When a neutral vacancy on the O sublattice in PtSrPoO₆ [#149] (27-atom cell) is calculated with DFT (r2SCAN), the largest shift of a host atom is 0.208 Å.
When the neutral Si self-interstitial in Sc₂FeSiSn [#12] (30-atom cell) is calculated with DFT (PBEsol), the largest shift of a host atom is 0.409 Å.